Ta_1 on Rh(100) / r²SCAN+rVV10 (remark: the adatom is metastable, as it's lower once it enters or rearranges the surface; the program warned about an electronic state) / nearest-neighbour distance to Rh at the preferred adsorption site: 2.41 Å / perpendicular height over the clean surface's highest atom, in the most favorable site: 1.54 Å / Bader charge at the most stable site: 1.18 e / abs(ms) of the adatom from Hirshfeld partitioning, lowest-energy adsorption site: 0.00 μB